DFT results

| crystal | symmetry | method | remark | GaP–GaN mixing energy (R-3m endmembers as reference) [meV/atom] |
|---|---|---|---|---|
| Ga2PN | C2/m | MS2 | doubtful: it includes the strain energy of another functional's geometry | -23.38 |